First-principles data

## Ga0.375Al0.625N–Ga0.625Al0.375N heterointerface on a (0001) Ga0.375Al0.625N substrate
HSE06+SOC results
remark: this method failed a lab check: barrier for holes
valence band offset Ev(first layer) − Ev(second layer): -0.194 eV

## β-Al0.25In0.25Ga1.5O3/β-AlIn0.5Ga0.5O3 on β-Al0.25In0.25Ga1.5O3(−201)
a dielectric-dependent hybrid+SOC results
remark: this method failed a lab check: barrier for holes
valence band offset Ev(first layer) − Ev(second layer): -0.0632 eV